Calculated properties

At the r2SCAN level, vanadium at the W position in ordered W0.5Mo0.5N (Pmm2) (1 of 8 replaced) shows a density of states within about 0.4 eV of the Fermi level of 0.530 states/eV per atom.
At the r²SCAN+D3(BJ) level, a sheet of Hf2TiS6 (C2/m) (2 layers) shows a hole mass (harmonic mean over directions) of 0.245 m_e.
Experiment gives TiO2 (anatase, I41/amd) an ionisation energy of 7.3 eV (valence band maximum relative to vacuum). According to PBEsol, the (110) surface of anatase TiO2 (I41/amd) (4.0 Å film) has an ionization energy of 6.02 eV.
According to PBE, a (001)-oriented Ge-I surface (4.3 Å film with H-terminated surfaces) has an ionization energy of 5.47 eV.
At the r²SCAN+D3(BJ) level, ZnSn3O4 (Pmm2) shows a mean electron effective mass of 0.47 m_e.
According to PET-OMat-S (machine-learned potential), the (11-20) surface of GaAl4As3Sb2 (R3m) (4.2 Å film) has a surface energy of 0.46 J/m2.
At the LDA level, a neutral Ga-on-Se antisite in Ga2TeSe (P-6m2) (32-atom cell) (remark: doubtful: the moment doesn't fit the electron count, so bands are partly filled on this k-mesh) shows a net spin moment of the cell of 0.556 μB and a largest spin moment on one atom of 0.180 μB.
At the PBE+D3 level, ZnCd2Te3 (I-4m2) shows a calculated band gap of 0.77 eV.
At the PBEsol level, a (010)-oriented Al3Ag surface (R-3m) (5.8 Å thin film) shows a density of states within about 0.2 eV of the Fermi level of 0.396 states/eV per atom.
At the PBE level, ordered InGa0.5Al0.5Se2S (P1) shows a mean distance from S to its 4 nearest neighbours of 2.617 Å.
At the PBE+D3(BJ) level, Bi at the Ti position (BiTi) in SnTiF8 (Cmmm) (1 of 4 replaced) shows a net spin moment of the cell of 1 μB and a largest spin moment on one atom of 0.213 μB.
At the r²SCAN+D3(BJ) level, O1-CoO2 shows a density of states within about 0.4 eV of the Fermi level of 0.676 states/eV per atom, a spin polarisation near the Fermi level of -80.41 % and a largest spin moment on one atom of 0.696 μB.
At the r2SCAN level, Ta at the Hf position (TaHf) (site 2 of 3) in TiHf5N6 (P-3m1) (1 of 20 replaced) shows a substitution energy of 1.71 eV.
At the LAK level, InScO3 (R3c) shows a hole mass (harmonic mean over directions) of 2.041 m_e.
According to RPBE, a neutral Si-site vacancy (VSi) in Si2N2O (Cmc2_1) (calculated in a cell of 30 atoms) has a calculated widest gap near the Fermi level of 4.383 eV and a calculated gap between filled and empty levels of 0.447 eV.
At the HSE06 level, a (110)-oriented Ba2S3 surface (I4_1md) (8.3 Å thin film) shows an ionization energy of 5.02 eV.